Calculated properties

Crystal & Case & Method & Remark & Result \\
\hline
(0001)-oriented α-Al2O3 with its surface hydroxylated to 15.3 bridging OH per nm² & Br atom (bonded to Hf; accepting 2 H bonds from O; one of 4 alike) of intact adsorbed HfBr4, surface coverage 0.73 nm⁻² & r²SCAN ΔSCF on r²SCAN+rVV10 geometries & its lab check passed, but had no case like this & Br 3d5/2 core ionization energy (relative to the vacuum level of the surface with no adsorbate, calibrated using one experimental peak) 72.39 eV \\
pristine Cu(111) & surface Cu atom (bonded to 9 Cu, and to Al of the adsorbate; level with the adsorbate-free surface's top heavy atom; one of 2 alike) beside intact adsorbed AlEt3, surface coverage 1.14 nm⁻² & r²SCAN+rVV10 & - & shortest Cu–Cu bond 2.48 angstrom; largest bond length d(Cu–Cu) 2.56 angstrom; surface–adsorbate Cu–Al bond length 2.59 angstrom \\